{"formula": "Zn2AgAu", "sg": "Fm-3m, No. 225", "xc": "DFT (r2SCAN)", "bulk modulus [GPa]": 122}
{"formula": "Ga4AuPt3", "sg": "P4/mmm, No. 123", "xc": "PET-OMAD-S (machine-learned potential)", "remark": "doubtful: it relaxed to a cell whose proportions differ from the given one's by over 8%", "bulk modulus [GPa]": 153}
{"formula": "Hg3S2Se", "sg": "P6_3mc, No. 186", "xc": "Stillinger-Weber (force field)", "bulk modulus [GPa]": 62}
{"formula": "Mn3NbZn8", "sg": "P3m1", "case": "at 5 GPa", "xc": "PBEsol+DMFT", "largest lasting moment of a d shell in the paramagnet [μB]": 3.500, "largest instantaneous moment of a d shell [μB]": 3.623}
{"formula": "Al5Pt4Ni", "sg": "P3m1, No. 156", "xc": "DFT-PBEsol", "density of states within about 0.2 eV of the Fermi level [states/eV per atom]": 0.413}
{"formula": "In3NiRh2Y3", "sg": "P-62m, No. 189", "xc": "PET-OMat-S (machine-learned potential)", "formation energy [eV/atom]": -0.68}
{"formula": "D0a Pt3Nb", "xc": "DFT (LDA)", "density of states within about 0.2 eV of the Fermi level [states/eV per atom]": 0.611}
{"formula": "VLiPO", "sg": "Pmma, No. 51", "xc": "DFT (r2SCAN)", "density of states within about 0.4 eV of the Fermi level [states/eV per atom]": 0.544}
{"formula": "Be2Ag4SiGeTe8", "sg": "Amm2", "xc": "LAK", "remark": "doubtful: it includes the strain energy of another functional's geometry", "formation energy [eV/atom]": -0.11}
{"formula": "Sn3Si2GeN8", "sg": "Cm, No. 8", "xc": "DD-RSH-CAM", "computed smallest direct gap [eV]": 2.723}
{"formula": "Pd8Co2Mn", "sg": "C2/m, No. 12", "xc": "MACE-MPA-0 (machine-learned potential)", "volume [Å³/atom]": 14.7}
{"formula": "Ir3TaO8", "sg": "R-3, No. 148", "xc": "DFT (r2SCAN)", "volume [Å³/atom]": 10.0}